DFT results

Crystal & Symmetry & Functional & Total magnetic moment per atom [μB per atom] \\
\hline
calcium tetrafluoroborate & I-4m2, #119 & PBE0 & 0.0 \\